Calculated properties

formula  system  theory  remark  result
atomic Al adsorbed on Rh(111) precovered with 11.9 Al per nm²  1.01 nm² cell  rev-vdW-DF2  the surface itself rearranges; the layer rearranges into a higher form than its reference, and a lower one may exist; the search may have missed a lower arrangement of the layer  net Bader charge of the adsorbate 0.93 e; Δφ on adsorption -0.02 eV; highest-frequency harmonic mode of the adsorbate 244 cm-1
ethanol adsorbed on clean Ni(100)  coverage 1.04 per nm², intact  r2SCAN+rVV10  -  net Bader charge of the adsorbate 0.02 e; ΔΦ -1.17 eV; modulus of the adsorbate's Hirshfeld-projected spin magnetic moment 0.00 μ_B
pyridine adsorbed on InP(100)-(2×2), ending in P dimers with one H each  coverage 0.72 per nm², intact  r2SCAN+rVV10  -  net Bader charge of the adsorbate 0.03 e; E_vac(after adsorption) − E_vac(before adsorption) -0.76 eV
H2 adsorbed on Si-terminated Mo3Si(110) precovered with 17.7 H per nm²  1.35 nm² cell  rev-vdW-DF2  an adsorbed state may be short-lived; the search may have missed a lower arrangement of the layer  net Bader charge of the adsorbate -0.06 e; Δφ on adsorption -0.12 eV; highest-frequency harmonic mode of the adsorbate 2862 cm-1
CH3 adsorbed on Ru/Si-terminated CsCl-type RuSi(110) precovered with 3.1 PF3 per nm²  0.97 nm² cell  rev-vdW-DF2  -  net Bader charge of the adsorbate -0.20 e; Δφ on adsorption -0.04 eV; highest-frequency harmonic mode of the adsorbate 3077 cm-1
trisilylamine adsorbed on GaN(0001), with NH2 on three in four of the top Ga atoms and NH3 on the rest  coverage 0.95 per nm², intact  r2SCAN+rVV10  the slab has an unscreened polarization field  net Bader charge of the adsorbate 0.00 e; E_vac(after adsorption) − E_vac(before adsorption) 0.06 eV
Si2H6* on Si-terminated PtSi(011) (b < a < c) at a preadsorbed F coverage of 5.1 nm⁻²  1.58 nm² cell  rev-vdW-DF2  it may split as it lands  net Bader charge of the adsorbate 0.16 e; Δφ on adsorption -0.45 eV; highest-frequency harmonic mode of the adsorbate 2191 cm-1
Hf(cyclo[C(CH2)CHCHCHCH])(CH3O)(MeCp)(CH3) adsorbed on Hf/N-terminated HfN(100)  -  rev-vdW-DF2  an adsorbate's ring lies on the surface, and has nearly left its metal  net Bader charge of the adsorbate -1.46 e; work-function difference between the surface with and without the adsorbate, one adsorbate per 1.54 nm² -0.05 eV; highest-frequency harmonic mode of the adsorbate 3158 cm-1
adsorbed CCCHC(CF)O on θ-CuAl2(101) with mixed Al/Cu termination  -  rev-vdW-DF2  -  net Bader charge of the adsorbate -3.02 e; work-function difference between the surface with and without the adsorbate, one adsorbate per 1.41 nm² 0.00 eV; highest-frequency harmonic mode of the adsorbate 3106 cm-1
adsorbed OOH on Ir(111) with preadsorbed CH2CHCH2 at 2.9 per nm²  1.03 nm² cell  rev-vdW-DF2  an adsorbed state may be short-lived  net Bader charge of the adsorbate -0.47 e; Δφ on adsorption 0.48 eV; highest-frequency harmonic mode of the adsorbate 3074 cm-1
atomic Cl adsorbate on the Si termination of CoSi2(111) after preadsorption of CO to a surface density of 3.6 per nm²  1.12 nm² cell  rev-vdW-DF2  -  net Bader charge of the adsorbate -0.73 e; Δφ on adsorption 0.21 eV; highest-frequency harmonic mode of the adsorbate 309 cm-1
AsH3 on the α-cristobalite SiO2(101) facet with 4.9 F atoms per nm²  coverage 0.61 per nm², intact  r2SCAN+rVV10  -  net Bader charge of the adsorbate 0.03 e; E_vac(after adsorption) − E_vac(before adsorption) -0.10 eV
Sc(Me-amd)3 adsorbed on Al/Sc-terminated Al3Sc(111) precovered with 15.3 Al per nm²  2.03 nm² cell, Me-amd: N,N'-dimethylacetamidinate  rev-vdW-DF2  the surface itself rearranges; the layer rearranges into a higher form than its reference, and a lower one may exist  net Bader charge of the adsorbate -0.43 e; Δφ on adsorption -1.37 eV; highest-frequency harmonic mode of the adsorbate 3064 cm-1
PH3/AlN(10-10)-(NH2,H) with one NH2 on every top Al and one H on every top N  coverage 1.08 per nm², intact  r2SCAN+rVV10  -  net Bader charge of the adsorbate -0.01 e; E_vac(after adsorption) − E_vac(before adsorption) 0.15 eV
N(CH3)2 on the Al-precovered (14.3 atoms nm⁻²), Al/Co-terminated CoAl(110) surface  0.91 nm² cell  rev-vdW-DF2  -  net Bader charge of the adsorbate -0.87 e; Δφ on adsorption -0.57 eV; highest-frequency harmonic mode of the adsorbate 2989 cm-1
adsorbed N2 on Mo(110) with preadsorbed CH2CHCHCH2 at 1.8 per nm²  1.12 nm² cell  rev-vdW-DF2  the layer has a lower arrangement that the search missed  net Bader charge of the adsorbate -1.44 e; Δφ on adsorption 0.02 eV; highest-frequency harmonic mode of the adsorbate 1108 cm-1
atomic I on the (111) facet of NiSi terminated by both Ni and Si, precovered with 8.6 CO per square nanometre  1.16 nm² cell  rev-vdW-DF2  the surface itself rearranges; the layer rearranges into a higher form than its reference, and a lower one may exist  net Bader charge of the adsorbate -0.36 e; Δφ on adsorption 0.02 eV; highest-frequency harmonic mode of the adsorbate 135 cm-1
SiH3 at Ni-terminated Ni2Si(100) (δ phase, b < a < c axis convention) precovered by 7.6 CH3 per nm²  1.05 nm² cell  rev-vdW-DF2  the search may have missed a lower arrangement of the layer  net Bader charge of the adsorbate 0.20 e; Δφ on adsorption 0.08 eV; highest-frequency harmonic mode of the adsorbate 2104 cm-1
CH3 coadsorbed with a pre-existing acetylacetonate adlayer (2.4 acac per nm²) on an Al/Ni-terminated NiAl(110) slab  1.64 nm² cell, acac: acetylacetonate  rev-vdW-DF2  -  net Bader charge of the adsorbate -0.49 e; Δφ on adsorption -0.05 eV; highest-frequency harmonic mode of the adsorbate 3001 cm-1
(CH3)2NNH2 adsorbed on Ru(0001) precovered with 2.9 PF3 per nm²  1.02 nm² cell  rev-vdW-DF2  -  net Bader charge of the adsorbate 0.28 e; Δφ on adsorption -1.05 eV; highest-frequency harmonic mode of the adsorbate 3377 cm-1
Ti(OiPr)4 adsorbed on hydroxylated rutile SnO2(110), with 4.7 terminal OH and 4.7 bridging OH per nm²  coverage 0.58 per nm², intact  r2SCAN+rVV10  at best metastable, as a reacted form is lower in r2SCAN+rVV10  net Bader charge of the adsorbate 0.06 e; E_vac(after adsorption) − E_vac(before adsorption) -0.56 eV
SiH2I2 adsorbed on Si-terminated C54-TiSi2(111) precovered with 3.9 (Cp) per nm²  1.82 nm² cell  rev-vdW-DF2  an adsorbed state may be short-lived; it may split as it lands; the layer has a lower arrangement that the search missed  net Bader charge of the adsorbate 0.03 e; Δφ on adsorption -0.02 eV; highest-frequency harmonic mode of the adsorbate 2195 cm-1
Mg(C5H5)2/Ti(0001) (clean surface)  coverage 0.84 per nm², intact  r2SCAN+rVV10  the slab's magnetism is unchecked; the slab's magnetism is probably much exaggerated; at best metastable, as a reacted form is lower in r2SCAN+rVV10; some Bader basins are ill defined  net Bader charge of the adsorbate -2.17 e
adsorbed CNH2 on Pt(111)  -  rev-vdW-DF2  -  net Bader charge of the adsorbate 0.07 e; work-function difference between the surface with and without the adsorbate, one adsorbate per 1.29 nm² -0.80 eV; highest-frequency harmonic mode of the adsorbate 3537 cm-1
adsorption structure of CH3F on bare, non-hydroxylated m-ZrO2(-111)  coverage 0.75 per nm², intact  r2SCAN+rVV10  -  net Bader charge of the adsorbate 0.00 e; E_vac(after adsorption) − E_vac(before adsorption) -0.48 eV
SF6 on Si(111) whose top Si atoms each carry one Cl  coverage 0.87 per nm², intact  r2SCAN+rVV10  -  net Bader charge of the adsorbate -0.01 e; E_vac(after adsorption) − E_vac(before adsorption) 0.00 eV
SiH3 adsorbed on Si-terminated NiSi2(111) precovered with 9.5 Cl per nm²  1.15 nm² cell  rev-vdW-DF2  the surface itself rearranges; the layer rearranges into a higher form than its reference, and a lower one may exist  net Bader charge of the adsorbate 0.26 e; Δφ on adsorption -0.21 eV; highest-frequency harmonic mode of the adsorbate 2236 cm-1
SiH2I2 adsorbed on Si-terminated NbSi2(10-12) precovered with 6.5 Br per nm²  1.53 nm² cell  rev-vdW-DF2  the surface itself rearranges  net Bader charge of the adsorbate 0.02 e; Δφ on adsorption 0.05 eV; highest-frequency harmonic mode of the adsorbate 2206 cm-1
GaEt3 adsorbed on bare θ-TaN(0001), ending in Ta  coverage 1.12 per nm², intact  r2SCAN+rVV10  the surface is metastable, as it has a lower form; at best metastable, as a reacted form is lower in r2SCAN+rVV10  net Bader charge of the adsorbate -0.91 e; ΔΦ -1.17 eV
dicobalt hexacarbonyl tert-butylacetylene adsorbed on fluorinated bixbyite In2O3(111), with 3.4 bridging F per nm²  coverage 0.56 per nm², intact  r2SCAN+rVV10  -  net Bader charge of the adsorbate 0.00 e; E_vac(after adsorption) − E_vac(before adsorption) -0.22 eV
AlClF(ads) on Ni2Al3(10-11) with Al termination  -  rev-vdW-DF2  -  net Bader charge of the adsorbate -0.87 e; work-function difference between the surface with and without the adsorbate, one adsorbate per 1.21 nm² 0.78 eV; highest-frequency harmonic mode of the adsorbate 517 cm-1
ZnEt2 adsorbate on clean NiO(100)  coverage 0.73 per nm², intact  r2SCAN+rVV10  no Hubbard U  net Bader charge of the adsorbate 0.06 e; E_vac(after adsorption) − E_vac(before adsorption) -0.07 eV; modulus of the adsorbate's Hirshfeld-projected spin magnetic moment 0.01 μ_B